Simulation summary

The etch step (*Ge)Ge(OH)3 + H2O(g) → *GeH + Ge(OH)4(g) (H2O breaking the last Ge-Ge back bond; once the site has reacted with 2 H2O) on Ge(100)-(2×1), with one H on each dimer atom (1.28 nm² cell) was studied in RPBE//r2SCAN+rVV10 (remark: r2SCAN+rVV10 missed its lab check on barriers; may include the relief of strain in an etched pit), where its Ea,rev (from adsorbed products) equals 1.50 eV.
Within r2SCAN+rVV10, the etch step (*Si)GeF3 + HF(g) + H2O(g) → *SiH + GeF4(g) + H2O(g) (HF breaking the last Ge-Si back bond, with H2O as the proton's relay; once the site has reacted with 2 HF) on (2×1)-reconstructed Si0.5Ge0.5(100) surface with each dimer atom terminated by one hydrogen atom (reacting Ge initially has nearest neighbors F at 1.73, 1.75 and 1.75 Å and Si at 2.39 Å and loses its bond to the one at 2.39 Å, 1.22 nm² cell) (remark: this method missed its lab check on barriers; a lower path may exist; may include the relief of strain in an etched pit; one random arrangement of the alloy) is found to have an Ea,rev (from adsorbed products) of 1.92 eV.
Within HISS, three-coordinated Si defect (2 × Si, 1 × O neighbors) near the interface of Si(001) with HfO2 (0.4 Å into the Si from interface 1, the upper (001) face of Si against HfO2, total charge 0, reaction: Si-F + H2O → Si-OH + HF) (remark: one path at one site in one model; an end point may not be fully relaxed; the climb out of an intermediate well exceeds this barrier; more than one step, with one saddle converged; not checked against measurements) is found to have a back-reaction barrier, Eb,rev of 0.05 eV.
Within rev-vdW-DF2//r2SCAN+rVV10, the etch step (*O)SiF3 + HF(g) → *OH + SiF4(g) (HF breaking the last Si-O back bond, with a neighbouring group of the surface as the proton's relay; once the site has reacted with 2 HF) on (10-10) α-quartz SiO2 bearing 7.6 vicinal OH groups per nm² (1.31 nm² surface cell) (remark: r2SCAN+rVV10 missed its lab check on barriers; a higher saddle may lie on the way; other bonds change too; the saddle covers only a later part of the step; the saddle covers only part of the step) is found to have an Ea,rev (from adsorbed products) of 0.40 eV.
the •Si≡O3 defect near the interface of SiO2 on Si-strained Si0.75Ge0.25(001) (3.6 Å into the amorphous SiO2 from interface 2, total charge 0, reaction: Si-H + H2S → Si-SH + H2) was studied in HSE06 (remark: one path at one site in one model; the products have a lower arrangement; not checked against measurements), where its back-reaction barrier, Eb,rev equals 1.95 eV and its total-energy change from initial to final state equals -0.17 eV.
The etch step *TiF + *O + HF(g) + H2O(g) → *TiF-F + *O-H + H2O(g), where F is shared with Ti (HF splitting its H-F bond over TiF and O, with H2O as the proton's relay) on fluorinated anatase TiO2(101) with 5.2 terminal and 5.2 bridging F per nm² (at a site with one Ti that starts bonded to O at 1.86, O at 1.93, O at 1.93, O at 1.96, O at 2.00 and F at 1.98 Å, 1.16 nm² cell) was studied in RPBE//r2SCAN+rVV10 (remark: not checked against measurements; a barrierless path may exist; a higher saddle may lie on the way; the product is barely a minimum; the saddle covers only a later part of the step; the saddle covers only part of the step), where its Ea,rev (from adsorbed products) equals 0.05 eV.
The reaction O-Hf(C5H5)(NMe2)2* + H2O → O-Hf(C5H5)(NMe2)(OH)* + HNMe2 (co-reactant's ligand exchange; following O-H* + HfCp(NMe2)3 → O-Hf(C5H5)(NMe2)2* + HNMe2; the grafted Hf is bonded to one O of the surface) on amorphous Ta2O5 with a surface OH concentration of 4.7 per nm² (1.27 nm² surface cell) was studied in ωB97M-V//r2SCAN+rVV10 (remark: r2SCAN+rVV10 missed its lab check on barriers; a higher saddle may lie on the way; a lower path may exist; one patch of a glass that a learned potential made; other bonds change too; the barrier may be largely the molecule's release from another site; the starting surface has a lower form), where its Ea,rev (from adsorbed products) equals 1.18 eV.
The etch step (*Si)3SiBr + HF(g) → (*Si)2SiBrF + *SiH (HF breaking the Si-Si back bond) on Br-terminated Si(111) (one Br per surface Si atom) (1.15 nm² surface cell) was studied in rev-vdW-DF2//r2SCAN+rVV10 (remark: r2SCAN+rVV10 missed its lab check on barriers; a higher saddle may lie on the way; other bonds change too; the product probably lies well above its usual form), where its back-reaction barrier equals 1.46 eV.
Within HISS, near-interface V_N, SiO2 on the polar faces of GaN (0.7 Å into the GaN from interface 2, the N face, (000-1), of GaN against SiO2, total charge +1, reaction: among the atoms of the N vacancy + H2, a step that breaks Ga-H and Si-H and forms Ga-H and Si-H) (remark: one path at one site in one model; a more direct path may be much lower; the products have a lower arrangement; not checked against measurements) is found to have a back-reaction barrier, Eb,rev of 0.37 eV.
The etch step *Cu + *OH + HCl(g) → *Cu-Cl + H2O(g) (HCl turning OH into H2O; once the site has reacted with 1 HCl) on clean Cu2O(111) (1.24 nm² surface cell) was studied in rev-vdW-DF2//r2SCAN+rVV10 (remark: not checked against measurements; a barrierless path may exist; a higher saddle may lie on the way; other bonds change too; the saddle covers only a later part of the step; the saddle covers only part of the step; the surface is metastable, as it has a lower form), where its Ea,rev (from adsorbed products) equals 0.88 eV.
A Si dangling bond (backed by two Si and one Ge, a centre of the Pb family) near the interface of SiO2/Si0.5Ge0.5(001) strained to Si (0.9 Å into the Si0.5Ge0.5 from interface 1, total charge 0, reaction: Si-H + H′2 → Si-H′ + HH′) was studied in HISS (remark: one path at one site in one model; the products have a lower arrangement; the same calculation in HSE06 missed its lab check), where its back-reaction barrier, Eb,rev equals 2.60 eV and its total-energy change from initial to final state equals 0.10 eV.
Within r2SCAN, three-coordinated Si defect (2 × Si, 1 × O neighbors) near the interface of Si(001) with HfSiO4 (0.7 Å into the Si from interface 1, the upper (001) face of Si against HfSiO4, total charge 0, reaction: Si-H → H in one of that atom's back bonds) (remark: one path at one site in one model; the end is hardly a minimum; the same calculation in HSE06 missed its lab check) is found to have a back-reaction barrier, Eb,rev of 0.00 eV and a total-energy change from initial to final state of 1.94 eV.
an O vacancy near the interface of orthorhombic Hf0.5Zr0.5O2(100) on amorphous Al2O3 (5.9 Å into the orthorhombic Hf0.5Zr0.5O2 from interface 1, total charge 0, reaction: among the atoms of the O vacancy + H2, a step that breaks Zr-H and Hf-H and forms Hf-H) was studied in r2SCAN+rVV10 (remark: one path at one site in one model; a more direct path may be much lower; a doubtful saddle; no saddle lies above both ends; not checked against measurements), where its back-reaction barrier, Eb,rev equals 0.84 eV.
a missing oxygen atom near the interface of o-HfO2(100) on a-SiO2 (5.0 Å into the amorphous SiO2 from interface 1, total charge 0, reaction: Si-Si + a free H atom → Si• + H-Si, or a bridge of H) was studied in RPBE (remark: one path at one site in one model; an end point may not be fully relaxed; may include a change elsewhere in the stack; not checked against measurements), where its back-reaction barrier, Eb,rev equals 1.41 eV.
Within rev-vdW-DF2//r2SCAN+rVV10, the etch step *TaCl + *Cl → TaCl2(g) (the Ta is an adatom, and takes Cl from the terrace) on Ta(110) with 0.8 Cl per nm² on its terrace (1.23 nm² cell) (remark: not checked against measurements; a higher saddle may lie on the way; the product is barely a minimum) is found to have a reverse activation barrier relative to the adsorbed products of 0.02 eV.
The etch step (*N)2(*NH)Hf(NH2) + HF(g) → (*N)2(*NH)HfF + NH3(g) (HF replacing NH2; Hf in place of the reacting Si atom; the site also has a dative bond to *NH) on (0001)-oriented β-Si3N4 covered by NH2 and NH species at respective areal densities of 6.0 and 6.0 per nm² (1.50 nm² surface cell) was studied in RPBE//r2SCAN+rVV10 (remark: r2SCAN+rVV10 missed its lab check on barriers; a higher saddle may lie on the way; the saddle covers only a later part of the step; the saddle covers only part of the step; the saddle may be that of another motion), where its Ea,rev (from adsorbed products) equals 0.26 eV.